DFT results

At the r2SCAN+U+rVV10 level, AgPdMoCl6 in P312, trigonal shows a theoretical smallest direct gap of 1.32 eV.